compound; space group; system; functional; remark; result
tetragonal Pd₆NiAg; P4/mmm, tetragonal; +1% uniaxial strain along [001], other dimensions held; PBEsol; -; "DOS within ~0.2 eV of E_F 1.547 states/eV per atom; spin polarisation near the Fermi level -40.32 %; largest atomic spin magnetic moment 0.770 μB; orbital part of the moment on the most strongly magnetic element 0.098 μB; strain energy per atom 1.055 meV per atom; σ_uniaxial (tensile > 0) 2.324 GPa"
TiNiAl2; P4/mmm; -; HSE06; -; "DOS within ~0.2 eV of E_F 0.296 states/eV per atom; average v_F 6.760 10⁵ m/s"
TiNiGe; P-62m; -0.8% biaxial strain in the (10-10) plane; r²SCAN; -; "DOS within ~0.2 eV of E_F 0.579 states/eV per atom; strain energy per atom 1.593 meV per atom; mean in-plane stress σ_∥ (positive = tensile) -2.286 GPa"
monoclinic Ti₆C₃N; C2, monoclinic; on the lattice of Zr6C3N; r²SCAN; -; DOS within ~0.2 eV of E_F 0.639 states/eV per atom
tetragonal LuYTl₆; P4/mmm, tetragonal; -; optB88-vdW; -; DOS within ~0.2 eV of E_F 0.482 states/eV per atom
tetragonal MoV₂N; P4/nmm, tetragonal; -; PBEsol; -; "DOS within ~0.2 eV of E_F 0.666 states/eV per atom; modulus of rigidity (Hill average) 103.8 GPa; Hill Young's modulus E_H 276.1 GPa; c11 442.2 GPa; c12 212.2 GPa; c13 176.7 GPa"
trigonal CrVZrN₃; P3m1, trigonal; +0.75% biaxial strain in the (0001) plane; LDA; -; "DOS within ~0.2 eV of E_F 0.557 states/eV per atom; spin polarisation near the Fermi level 0.14 %; largest atomic spin magnetic moment 1.705 μB; magnetocrystalline anisotropy energy (MAE, easy axis positive) -0.003 meV per atom; magnetocrystalline anisotropy energy density (positive for an easy axis) -0.054 MJ/m³; orbital part of the moment on the most strongly magnetic element -0.020 μB"
tetragonal NiAu₅Ag₂; I4/mmm, tetragonal; -; vdW-DF-C09; -; DOS within ~0.2 eV of E_F 0.407 states/eV per atom
cubic TaNb₃B₄; Pm-3m, cubic; -0.8% uniaxial strain along [110]; HSE06; -; "DOS within ~0.2 eV of E_F 0.140 states/eV per atom; strain energy per atom 0.932 meV per atom; σ_uniaxial (tensile > 0) -3.076 GPa"
rhombohedral Sc₄PtNi₂Ga; R-3m, rhombohedral; -; LDA; -; DOS within ~0.2 eV of E_F 0.672 states/eV per atom
cubic Cr₃Ge; Fm-3m, cubic; +1% biaxial strain in the (111) plane; r²SCAN; -; "DOS within ~0.2 eV of E_F 0.620 states/eV per atom; average v_F 2.421 10⁵ m/s; spin polarisation near the Fermi level -93.92 %; largest atomic spin magnetic moment 2.913 μB; orbital part of the moment on the most strongly magnetic element -0.003 μB; strain energy per atom 1.816 meV per atom"
tetragonal BaCeFe₂O₆; P4/mmm, tetragonal; -; PBEsol; doubtful; "DOS within ~0.2 eV of E_F 0.936 states/eV per atom; spin polarisation near the Fermi level -78.35 %; largest atomic spin magnetic moment 2.302 μB"
trigonal Ni₂In₃; P-3m1, trigonal; +2.4% uniaxial strain along [0001]; LDA (VWN); -; DOS within ~0.2 eV of E_F 0.330 states/eV per atom
trigonal NiAg₂Al₃; P3m1, trigonal; -; PBEsol; -; DOS within ~0.2 eV of E_F 0.390 states/eV per atom
Au4B; R-3m; -; SCAN+rVV10; -; DOS within ~0.2 eV of E_F 0.321 states/eV per atom
cubic CaInF₆; Fm-3m, cubic; -1.5% biaxial strain in the (001) plane; r²SCAN; doubtful: the average over energy may be far from the value at the Fermi level itself, and can even change the other way; DOS within ~0.2 eV of E_F 1.766 states/eV per atom
tetragonal MoB; I4₁/amd, tetragonal; -1.5% uniaxial strain along [001]; PBEsol; -; "DOS within ~0.2 eV of E_F 0.325 states/eV per atom; strain energy per atom 3.718 meV per atom; σ_uniaxial (tensile > 0) -7.566 GPa"
orthorhombic NiRuCu₃; Imm2, orthorhombic; +2.25% shear strain between [010] and [100]; PBEsol; -; "DOS within ~0.2 eV of E_F 0.921 states/eV per atom; strain energy per atom 2.376 meV per atom; shear stress component 2.907 GPa"
trigonal RuCo₆Ag₃; P3m1, trigonal; +3.6% uniaxial strain along [1-100], other dimensions held; HSE06; -; "DOS within ~0.2 eV of E_F 0.325 states/eV per atom; spin polarisation near the Fermi level -25.48 %; largest atomic spin magnetic moment 2.404 μB"
tetragonal UFeGa₅; P4/mmm, tetragonal; -; r²SCAN; doubtful: the run may have ended in a false, metastable or unconverged electronic or spin state; "DOS within ~0.2 eV of E_F 0.790 states/eV per atom; spin polarisation near the Fermi level -35.87 %; largest atomic spin magnetic moment 1.123 μB"
hexagonal Co₄AgNi; P-6m2, hexagonal; -; PBEsol; -; "DOS within ~0.2 eV of E_F 0.711 states/eV per atom; spin polarisation near the Fermi level -56.20 %; modulus of rigidity (Hill average) 85.19 GPa; Hill Young's modulus E_H 223.8 GPa; c11 347.1 GPa; c12 155.8 GPa"
monoclinic AgCuSe₂; P2₁/c, monoclinic; -; WC; -; DOS within ~0.2 eV of E_F 0.349 states/eV per atom
tetragonal Pt₂Au₃; I4/mmm, tetragonal; -; LDA; -; DOS within ~0.2 eV of E_F 0.571 states/eV per atom
tetragonal HfPd₂In; P4/mmm, tetragonal; +1.5% uniaxial strain along [100], other dimensions held; PBEsol; -; "DOS within ~0.2 eV of E_F 0.512 states/eV per atom; average v_F 4.037 10⁵ m/s; strain energy per atom 2.302 meV per atom; σ_uniaxial (tensile > 0) 2.619 GPa"
hexagonal GdPd₂Al₃; P6/mmm, hexagonal; -; HSE06; -; "DOS within ~0.2 eV of E_F 0.368 states/eV per atom; spin polarisation near the Fermi level -1.39 %; largest atomic spin magnetic moment 7.131 μB"
trigonal PbHg₂Se₂Te; P3m1, trigonal; -; PBEsol; -; DOS within ~0.2 eV of E_F 0.256 states/eV per atom
AuBe5-type LuCu₅; -; -; LDA+SOC; -; DOS within ~0.2 eV of E_F 0.491 states/eV per atom
monoclinic CoPtPdNi; P2/m, monoclinic; -; r²SCAN; -; "DOS within ~0.2 eV of E_F 0.794 states/eV per atom; average v_F 3.720 10⁵ m/s; spin polarisation near the Fermi level -62.55 %; largest atomic spin magnetic moment 2.149 μB"
η-AuSn₄; Ccce, orthorhombic; started as Ccce; r²SCAN; -; DOS within ~0.2 eV of E_F 0.405 states/eV per atom
tetragonal HfNbAg; I4mm, tetragonal; -; MS-PBEl; -; "DOS within ~0.2 eV of E_F 0.673 states/eV per atom; average v_F 4.108 10⁵ m/s"
monoclinic AlRh; C2/m, monoclinic; on the lattice of AlCu; LDA; -; DOS within ~0.2 eV of E_F 0.505 states/eV per atom
ZrCuF6; Fm-3m; on the lattice of ZrAuF6; LAK; doubtful: the average over energy may be far from the value at the Fermi level itself, and can even change the other way; DOS within ~0.2 eV of E_F 0.599 states/eV per atom